Calculated properties

1. AgCuIn4 (space group I422), Ge substituting for In, 25% Ge: PBEsol a-axis length 6.609 Å, c 5.368 Å, average of the 15 shortest interatomic distances from the doping site 3.218 Å, ΔV/V (per-atom volumes) -4.397 %
2. Ge, N_Ge defect, 1.85% N: PBE a-axis length 5.731 Å, average of the 4 shortest interatomic distances from the doping site 2.170 Å, ΔV/V (per-atom volumes) -1.837 %
3. CrCsS2 (space group No. 166), Sb_S defect, 1 in 14: r2SCAN a-axis length 3.772 Å, ΔV/V (per-atom volumes) 3.079 %
4. ZnCdSe2 (space group No. 156), Te_Se defect (next to 3 Cd and 1 Zn), 1 in 18: PBE a-axis length 4.214 Å, c 6.969 Å, average of the 4 shortest interatomic distances from the doping site 2.731 Å, ΔV/V (per-atom volumes) 1.198 %
5. Al3InAs4 (space group No. 8), Zn_Al defect (site 1 of 3), 8.33% Zn: PBEsol a-axis length 13.57 Å, b 4.068 Å, c 7.070 Å, average of the 4 shortest interatomic distances from the doping site 2.453 Å, ΔV/V (per-atom volumes) -0.320 %
6. PtGe2 (space group Pnnm), Ga substituting for Ge, under +1% of biaxial strain in the (100) plane, 25% Ga: PBE a-axis length 5.822 Å, b 6.344 Å, c 3.009 Å, average of the 4 shortest interatomic distances from the doping site 2.593 Å, ΔV/V (per-atom volumes) 0.918 %
7. Si11PC4 (space group No. 44): PBE a-axis length 6.837 Å, b 7.021 Å, c 9.943 Å
8. Co6MoTa (space group No. 123), W_Ta defect, 1 in 4: PBEsol a-axis length 5.034 Å, c 3.555 Å, average of the 12 shortest interatomic distances from the doping site 2.507 Å, ΔV/V (per-atom volumes) -0.401 %